PBEsol gives a ferroelectric orthorhombic hafnia(100) slab (10.5 Å thick) a VBM depth below vacuum of 3.93 eV.